When Li5Ni3O8 (Cm) is calculated with HSE06, the ΔHf is -1.48 eV/atom.
When K2ReN3 (Cmcm, #63) is calculated with r2SCAN+rVV10, the ΔHf is -0.38 eV/atom.
When Hg2AsF6 (Cmmm) is calculated with r2SCAN, the ΔHf is -1.87 eV/atom.
We ran r2SCAN on Li5S3 (I4/mmm, #139) and found that its ΔHf is -1.38 eV/atom.
When LuCuTe2 (P3m1, #156) is calculated with r2SCAN+rVV10, the ΔHf is -0.96 eV/atom.
When NiIBr (Pnma, #62) is calculated with r2SCAN+rVV10, the ΔHf is -0.47 eV/atom.
When gadolinium oxyhydroxide (GdO(OH)) (P212121, #19) is calculated with r2SCAN, the ΔHf is -2.77 eV/atom.
We ran PBE on Y3Pt4In4 (Immm, #71) and found that its ΔHf is -0.86 eV/atom.
When Ba2Co2Al2F3 (P4/nmm, #129) is calculated with r2SCAN, the ΔHf is -2.13 eV/atom.
We ran r2SCAN+rVV10 on KPtAs (P213, #198) and found that its ΔHf is -0.61 eV/atom.
When RbLiAgCl3 (Cc, #9) is calculated with HSE06, the ΔHf is -1.55 eV/atom.
When Ba2VWO6 (P1, #1) is calculated with r2SCAN+U, the ΔHf is -2.80 eV/atom.